First-principles data

Calculations on RuAl7 (space group No. 123) with vdW-DF yield a density of states within about 0.2 eV of the Fermi level of 0.421 states/eV per atom.

With r2SCAN, we obtain for NbMo5PtAg (space group No. 25) a density of states within about 0.2 eV of the Fermi level of 1.030 states/eV per atom.

Calculations on SrPtGe3 (space group No. 107) with r2SCAN yield a density of states within about 0.2 eV of the Fermi level of 0.316 states/eV per atom.

With HSE12s, we obtain for Ag2CuSn (space group No. 44) a density of states within about 0.2 eV of the Fermi level of 0.194 states/eV per atom and a mean Fermi velocity of 11.48 10⁵ m/s.

With r2SCAN+rVV10, we obtain for VWS2Te2 (space group P3m1) a density of states within about 0.2 eV of the Fermi level of 0.170 states/eV per atom, a spin polarisation near the Fermi level of 19.20 % and a largest spin moment on one atom of 1.021 μB.

With PBEsol, we obtain for PtNi2Al (space group No. 119) a density of states within about 0.2 eV of the Fermi level of 1.204 states/eV per atom, a mean Fermi velocity of 2.144 10⁵ m/s, a spin polarisation near the Fermi level of -23.75 % and a largest spin moment on one atom of 0.167 μB.

Calculations on L12 CrPd3 (space group Pm-3m) (+6.75% shear strain between [110] and [001]) with r2SCAN+SOC (remark: not the ground state) yield a density of states within about 0.2 eV of the Fermi level of 1.328 states/eV per atom, a largest spin moment on one atom of 3.467 μB and a largest orbital moment on one atom, in size of 0.036 μB.

With LDA, we obtain for 3R-NbS2 (space group No. 160) a density of states within about 0.2 eV of the Fermi level of 0.941 states/eV per atom and a mean Fermi velocity of 2.289 10⁵ m/s.